Calculated properties

Crystal; Space group; System; Theory; Remark; Result
alpha-gallium sesquioxide; R-3c, #167; P dopant on a Ga site (P_Ga), q = +2, without phonon-carrier scattering, orientational average; HSE06 (partly with r2SCAN force constants) + T-matrix and Boltzmann transport; "the same calculation in r2SCAN missed its lab check on dopants that give free carriers; the defect's scattering is probably a little low"; defect density required to reduce the lattice thermal conductivity by 10% at room temperature 1.2e+20 cm⁻³
B-Ta2O5; C2/c; Hf on Ta's site; r2SCAN meta-GGA; -; "unpaired electron count at charge +1 0.0; unpaired electron count at charge 0 1; unpaired electron count at charge -1 0.0"
a-In-Ga-O (cation ratio In:Ga = 1:5); -; "Ga atom (neighbours O at 1.81, 1.85, 1.90 and 2.00 Å; nearest metal Ga at 2.98 Å; 2.03 Å from the defect) at an O vacancy (charge +1; the missing O was bonded to 1 In and 2 Ga; nearest metals Ga at 1.8 Å, Ga at 2.0 Å, In at 2.1 Å, Ga at 3.6 Å and Ga at 3.6 Å)"; r2SCAN meta-GGA; "a learned potential made the glass; this form is never the stable one in HSE06"; "l = 0 component of the spin population in the atom's PAW augmentation sphere 0.004 electrons; l = 1 projected spin population in the atom's PAW augmentation sphere 0.007 electrons; net spin of d character in the atom's projector augmented-wave sphere 0.005 electrons"
loss of one H atom from adsorbed CH3CCHCCH2 to the Al/Rh-terminated RhAl(110) surface, leaving CH2CCHCCH2* and H*; -; -; rev-vdW-DF2; -; "C–H distance in the transition state, breaking bond 1.62 Å; abs(ν_imag) at the TS, rigid slab 787 1/cm; Q_ads^TS (Bader, net) -1.58 e; zero-point energy correction to the forward activation energy -0.11 eV"